DFT results

crystal; space group; theory; result
Ni4H; P-43m; r2SCAN; ΔEf 0.07 eV/atom
UMn2P2; I4/mmm; PBE; "modulus of volume elasticity 181 GPa; shear modulus of elasticity 106 GPa; Young's modulus 267 GPa"
NiSc4Te2; I4/mcm; PBE; mean atomic volume 23.0 Å^3/atom
CaLiP; Pnma; LAK; ΔEf -1.15 eV/atom
SrSi2; Pmmn; r2SCAN; net magnetic moment μ 0.00 Bohr magnetons per atom
KTl2CrCl6; R-3; r2SCAN; "largest atom-resolved magnetic moment 2.70 μ_B; magnetization 0.12 T; energetic preference for ferromagnetism over the lowest-lying alternative ordering 0.0 meV per magnetic atom"
Ni2As; Cmc21; r2SCAN; "crystal density 8.72 g/cm^3; cohesive energy (E_coh) 4.30 eV/atom; density of states at the Fermi level 0.34 per eV per atom"
IrTeI; P3m1; r²SCAN+D4; net magnetic moment μ 0.00 Bohr magnetons per atom
PtSc4Si; P21/m; r2SCAN; ΔEf -0.84 eV/atom
HfAgRbTe3; Cmcm; r²SCAN+rVV10; compression modulus 30 GPa
Lu2U3O10; P-1; r2SCAN; "crystal density 10.69 g/cm^3; cohesive energy (E_coh) 7.31 eV/atom"
InScRbSe3; C2/m; r2SCAN; "crystal density 3.87 g/cm^3; formation energy ΔEcp relative to the most competing phases 15 meV per atom; cohesive energy (E_coh) 3.91 eV/atom"
Ag2TeS3; Cc; HSE06 with spin-orbit coupling; "Rashba parameter at the conduction band minimum (HSE06) 0.35 eV Å; single-axis share of the spin texture at the conduction band minimum in HSE06 96 %; overall single-axis fraction of the CBM spin texture (HSE06) 96 %; valley splitting at the valence band maximum (HSE06) 0.000 meV; HSE06 lowest direct band gap minus fundamental band gap, both including spin–orbit coupling 0.00 eV"
Ca2BiVO6; Cmc21; HSE06; calculated energy gap 4.11 eV
H6O10SrS2; R-3; an optimally tuned hybrid (PBE-based, with a spin-orbit correction); calculated Eg^dir − Eg (optimally tuned hybrid) 0.08 eV
Tc2CoCaO6; Pmc21; r²SCAN+U; ΔEf -2.00 eV/atom